Simulation summary

Calculations on Rh on Ru's site in amorphous Ru50Ti50 (mean over sites) with RPBE on r2SCAN geometries (remark: the same calculation in r2SCAN missed its lab check; a learned potential made the glass; sites were chosen for an easy hop of the host's atom) yield an activation energy of the vacancy hop relative to Ru's own (barrier difference less binding) of -0.22 eV.
Calculations on Ag on Ru's site in amorphous Ru50Ta50 (mean over sites) with DFT-r2SCAN (remark: this method missed its lab check; a learned potential made the glass; only 1 site gave a value; sites were chosen for an easy hop of the host's atom) yield an activation energy of the vacancy hop relative to Ru's own (barrier difference less binding) of -0.67 eV.
Calculations on Al at an Ru site in a-Ru50Zr50 (arithmetic mean over sites) with DFT-r2SCAN (remark: this method missed its lab check; a learned potential made the glass; some hops differ from the host atom's; sites were chosen for an easy hop of the host's atom) yield an activation energy of the vacancy hop relative to Ru's own (barrier difference less binding) of 0.55 eV.
With DFT-r2SCAN, we obtain for Nb at an Ru site in a-Ru50Ta50 (arithmetic mean over sites) (remark: this method missed its lab check; a learned potential made the glass; only 2 sites gave a value; sites were chosen for an easy hop of the host's atom) an activation energy of the vacancy hop relative to Ru's own (barrier difference less binding) of -0.42 eV.
Calculations on Ir at an Ru site in a-Ru50Ta50 (arithmetic mean over sites) with DFT-r2SCAN (remark: this method missed its lab check; a learned potential made the glass; only 2 sites gave a value; sites were chosen for an easy hop of the host's atom) yield an activation energy of the vacancy hop relative to Ru's own (barrier difference less binding) of 0.15 eV.
With DFT-r2SCAN, we obtain for Ir at an Ru site in a-Ru72B28 (arithmetic mean over sites) (remark: this method missed its lab check; a learned potential made the glass; sites were chosen for an easy hop of the host's atom) an activation energy of the vacancy hop relative to Ru's own (barrier difference less binding) of -0.09 eV.
Calculations on Mo on Ru's site in amorphous Ru50Ta50 (mean over sites) with PBEsol on r2SCAN geometries (remark: the same calculation in r2SCAN missed its lab check; a learned potential made the glass; only 2 sites gave a value; sites were chosen for an easy hop of the host's atom) yield an activation energy of the vacancy hop relative to Ru's own (barrier difference less binding) of -0.20 eV.
With RPBE on r2SCAN geometries, we obtain for Zr at an Ru site in a-Ru50Ta50 (arithmetic mean over sites) (remark: the same calculation in r2SCAN missed its lab check; a learned potential made the glass; some hops differ from the host atom's; only 2 sites gave a value; sites were chosen for an easy hop of the host's atom) an activation energy of the vacancy hop relative to Ru's own (barrier difference less binding) of -0.88 eV.